Computed values

According to HISS, the (101) surface plane of barium rhodium germanide (BaRh₂Ge₂) (I4/mmm) (3.9 Å thick) (remark: doubtful) has a density of states within about 0.2 eV of the Fermi level of 0.535 states/eV per atom.
According to r²SCAN, Te incorporated on the I sublattice in CsRbBrI (P4/mmm) (Te doping level: 25%) has a net spin moment of the cell of 1 μB and a largest spin moment on one atom of 0.454 μB.
According to MACE-MPA-0 (machine-learned potential), the (0001) surface of Ru3Co2Ni2 (R-3m) (14.3 Å film) has a surface energy of 2.38 J/m².
At the r²SCAN+D3(BJ)-ATM level, the (010) surface of KRuO3 (P21/c) (8.2 Å film) (remark: doubtful: it includes the strain energy of another functional's geometry) shows a surface energy of 0.57 J/m².
At the PBEsol level, a PbFCl-type NdSF(100) slab (9.7 Å thick) shows a largest spin moment on one atom of 2.983 μB.
According to PBEsol, silver bismuth tungsten oxide (AgBiW₂O₈) (C2/m) has a volume of 13.2 Å³ per atom.
According to optB88-vdW, In incorporated on the Al sublattice in titanium aluminum boride (Ti₃AlB₄) (Pmmm) (1 of 4 replaced) (remark: doubtful: it includes the strain energy of another functional's geometry) has a substitution energy of 1.19 eV.
According to HSE06, As incorporated on the Al sublattice in gamma-TiAl (As doping level: 4.17%) has a density of states within about 0.4 eV of the Fermi level of 0.553 states/eV per atom.
At the PET-MAD-S 1.6 (machine-learned potential) level, an intermetallic PtPdZn₄(100) slab (C2/m) (12.2 Å thick) shows a surface energy of 1.12 J/m².
At the MACE-MPA-0 (machine-learned potential) level, a neutral Sr vacancy (next to 4 Au and 8 Zn) in Sr2AuZn3 (Fmmm) (36-atom cell, from the pure elements) shows a formation energy of 2.35 eV.
According to HISS, a Rb₂HOBr(100) slab (P2₁/m) (13.1 Å thick) has a calculated band gap of 5.25 eV.
According to r²SCAN, the (001) surface of ZnInGa (C2/m) (11.9 Å film) (remark: doubtful) has a density of states within about 0.2 eV of the Fermi level of 0.353 states/eV per atom.
According to HSEsol, a (110) surface slab of intermetallic Au₂Al (around 8 Å in thickness) (remark: doubtful) has a work function of 4.73 eV.
According to r²SCAN, CsCl-type PdIn has a density of states within about 0.4 eV of the Fermi level of 0.322 states/eV per atom.
At the LDA level, GeS2 (Pc) shows a calculated widest gap near the Fermi level of 2.251 eV and a calculated gap between filled and empty levels of 2.251 eV. Measurements on GeS2 (phase not stated) find a band gap of 3.4 eV.
At the mBEEF level, the (112̄0) surface plane of barium palladium selenide (Ba₂PdSe) (R3̄m) (9.1 Å thick) shows an electron affinity of 2.32 eV.
According to LDA, an intermetallic AuZn₂Ga(110) slab (P4/mmm) (12.3 Å thick) has a work function of 4.63 eV.
According to PET-OMAD-S (machine-learned potential), the (010) surface plane of mercury zinc telluride (Hg₂ZnTe₃) (Cc) (6.8 Å thick) has a surface energy of 0.24 J/m².
At the PBEsol level, the (110) surface of TiVCrMn (F-43m) (4.1 Å film) shows a surface energy of 2.83 J/m².
According to PBEsol, Y incorporated on the Ca sublattice in calcium chloride (CaCl₂) (P4₂/mnm) (1 of 8 replaced) has a substitution energy of 1.96 eV.
According to HSE06, Pb6STe4Se (Cm) (remark: doubtful: the cells may differ in a second way, such as a distortion that only some of them made, so their differences needn't come from the stated change) has a calculated band gap of 1.11 eV.
According to LDA, a neutral vacant Ba site in intermetallic Ba₂SrAu₆ (P3̄1m) (supercell size: 27 atoms, reference: pure elements) (remark: doubtful: it includes the strain energy of another functional's geometry) has a formation energy of 5.14 eV.
According to r²SCAN+rVV10, Si incorporated on the Ga sublattice in intermetallic NbCr₄Ga (F4̄3m) (1 of 4 replaced) has a substitution energy of -0.20 eV.
At the HSE12 level, the (010) surface of Sc2TiRu3Si3 (Amm2) (11.6 Å film) shows a work function of 3.90 eV.